Calculated properties

formula & symmetry & functional & density of electronic states g(E) within roughly 0.2 eV on either side of the Fermi level [states/eV per atom] \\
\hline
monoclinic Ti$_2$V$_2$N$_3$ (titanium vanadium nitride) & C2/m, monoclinic & WC & 0.541 \\